Calculated properties

compound  system  theory  remark  result
Si–N bond scission by aqueous HF/HCl in the SiN_x model cluster Si(NHSiH3)2(OH)-NHSiH3  3 further explicit waters, etchant at 1 mol/L, its parts already together, associative path  ωB97M-V/SMD//B3LYP-D4  this method missed its lab check  Gibbs energy of the second intermediate relative to the separated reactants (adduct, 25 °C) -13.8 kJ/mol; Gibbs energy of the third intermediate relative to the separated reactants (adduct, 25 °C) -38.8 kJ/mol
Si–O bond rupture in SiH3-OH on reaction with HF in aqueous medium  3 further explicit waters, etchant at 1 mol/L, associative path  DLPNO-CCSD(T)/CBS//B3LYP-D4 plus ωB97M-V/SMD solvation  this method missed its lab check  Gibbs energy of the second intermediate relative to the separated reactants (adduct, 25 °C) 6.2 kJ/mol